First-principles data

ThMnSi2 (Cmcm), (150) surface / r2SCAN meta-GGA / surface energy σ: 1.27 J m-2
NiBe (P2_13), (100) surface, NM calculation / r2SCAN meta-GGA / surface energy σ: 2.43 J m-2
TaRe4C5 (Amm2), (053) surface / r2SCAN meta-GGA / surface energy σ: 3.45 J m-2
Ge2TcO6 (P2_1/c), (031) surface / r2SCAN meta-GGA / surface energy σ: 1.49 J m-2
Ca2Si (P4/nmm), (210) surface / r2SCAN meta-GGA (remark: may be polar) / surface energy σ: 0.76 J m-2
K2TlBi2F10 (Pmmm), (010) surface / r2SCAN meta-GGA (remark: may be polar) / surface energy σ: 0.66 J m-2
FrK2As (Fm-3m), (331) surface / DFT (PBEsol) (remark: perhaps lowered by a distortion) / surface energy σ: 0.17 J m-2
Ag3CuTeS (P2_1), (010) surface / r2SCAN+rVV10 / surface energy σ: 0.45 J m-2